DFT results

| formula | space group | method | result |
|---|---|---|---|
| A-site-ordered perovskite YCu3Mn4O12 | Im-3 | r²SCAN | mean spins with what they induce (Mn) 2.49 μB |
| Rb2NpS4 | I4/mmm, no. 139 | r2SCAN+rVV10 | hole mass (in the ab plane) 1.1 m_e; hole mass (along c) 1.2 m_e |
| NbVMo2B4 | Amm2 | r²SCAN | bulk modulus 300 GPa |
| BiNF3 | C2/c, no. 15 | r²SCAN | calculated gap slope with log volume 2.15 eV; calculated least direct gap slope with log volume 2.63 eV |